Computed values

Q: What does r²SCAN give for ScAu2Ga4 (space group R-3m, rhombohedral)?
A: The cell volume per atom is 17.9 A^3/atom.

Task: estimate the GGA-PBEsol result for ordered Ba0.25Sr0.25Ca0.5NiSi (space group I4mm, tetragonal).
Answer: heat of formation -0.55 eV/atom

Task: estimate the GGA-PBEsol result for Al4GeO8 (space group C2/m, monoclinic) (-2% uniaxial strain parallel to [100]).
Answer: lowest q = 0 optical phonon frequency ν_opt (minus sign if imaginary) 167.9 1/cm, direction-averaged optical dielectric constant 3.272 and n_avg (long-wavelength limit, mean over directions) 1.809

Q: What does r2SCAN+D3(BJ) give for ordered GaBr0.5Cl0.5 (space group Amm2, orthorhombic) (remark: doubtful: it relaxed to a cell whose proportions differ from the given one's by over 8%)?
A: The cell volume per atom is 27.4 A^3/atom.

Task: estimate the r2SCAN+D3(BJ)-ATM result for InSb3SeTe5 (space group R3m).
Answer: heat of formation -0.23 eV/atom

Q: What does r²SCAN give for Cd2HgS2Te (space group Imm2, orthorhombic)?
A: The computed band-gap energy is 0.39 eV.

Q: What does PET-OMat-S (machine-learned potential) give for ordered Mg0.4Cd0.2Zn0.4Se (space group R3m, rhombohedral)?
A: The single-crystal elastic constant C44 is 15.35 GPa, the Poisson's ratio (Hill) is 0.330, the longitudinal sound velocity v_l (polycrystalline) is 4.078 km s⁻¹, the transverse elastic wave velocity in the polycrystal is 2.055 km s⁻¹ and the Debye temperature (elastic) is 231.1 K.

Q: What does GGA-PBEsol give for RhZn2Ga (space group P4/mmm, tetragonal)?
A: The bulk modulus B_0 is 153 GPa.